DFT results

When Pt1 Sc6 Se2 (#189) is calculated with DFT-PBEsol, the bulk modulus is 88 GPa. When Al1 Co2 W1 (#225) is calculated with EAM (force field), the bulk modulus is 160 GPa. We ran DFT-PBEsol on Pb2 S1 Se3 Sn2 (#99) and found that its bulk modulus is 54 GPa. We ran SevenNet-0 (machine-learned potential) on Al1 Cu1 Pt2 (#47) and found that its bulk modulus is 191 GPa.